According to optB88-vdW, the (11-20) surface of NbSiC2 [P3m1] (8.0 Å film) has an E_vac − EF of 4.53 eV.

According to DFT (PBEsol), Zn substituting for Cu in hcp Cu [P63/mmc] (under -1.2% of biaxial strain in the (0001) plane, 4.17% Zn) has an electronic density of states near the Fermi level (within about 0.4 eV) of 0.340 states/eV per atom.